| crystal | symmetry | system | functional | volume [Å³ per atom] |
|---|---|---|---|---|
| NiHfY | No. 129 | - | DFT (PBEsol) | 20.9 |
| SnPbSSe | No. 10 | uniaxial strain ε = -0.5% along [100] | DFT-LDA | 25.8 |